First-principles data

Hf$_{2}$SrBaO$_{6}$ (Pmm2), under 3 GPa by HSE06@PBE -> calculated E$_{g}$ (direct) 5.727 eV
Ba2SrTi3O9 (Cmmm) by HSEsol -> calculated E$_{g}$ (direct) 3.287 eV
Hf3TiSe8 (C2/m), +3% shear strain between [100] and [010] by r2SCAN+D3(BJ) -> calculated E$_{g}$ (direct) 0.334 eV
GeSi3O8 (C2/m) by PBE0 -> calculated E$_{g}$ (direct) 6.733 eV